Simulation summary

| Formula | Space group | Functional | Result |
|---|---|---|---|
| tetragonal Ca2Sr2P2O | I4/mmm, No. 139 | GW (G0W0@r2SCAN) | calculated energy band gap 2.42 eV |
| tetragonal Zn8Pd4Y | I4/mmm, No. 139 | r²SCAN | reflectance at 450 nm 52 %; reflectance at 550 nm 63 %; reflectance at 633 nm 70 %; reflectance at 650 nm 71 % |
| tetragonal HgPd5S | P4/mmm, No. 123 | HSE | calculated Eg (with SOC) 0.00 eV |
| orthorhombic ZnSr2AsP | Cmc21, No. 36 | r2SCAN+rVV10 shifted to the HSE06 gap | n∞ 2.94; electronic part of the relative permittivity (εel) 8.64; refractive index at a wavelength of 589 nm 3.46; zero-frequency electronic birefringence Δn(0) 0.057; optical birefringence at 589 nm 0.096; lowest photon energy with direct absorption coefficient α_dir ≥ 1 μm⁻¹ 1.57 eV |
| rhombohedral Co3CrZr2 | R-3m, No. 166 | r²SCAN | bulk elastic modulus 142 GPa |
| Y2NiN2 | I4/mmm | r²SCAN | heat of formation -1.48 eV/atom |
| triclinic Al4Ga5Zn2 | P-1, No. 2 | r²SCAN | bulk elastic modulus 72 GPa |
| tetragonal SnHg2Se4 | I-4, No. 82 | r2SCAN+rVV10 | mh* (ab plane) 0.59 m_e; hole effective mass along the c axis 0.65 m_e |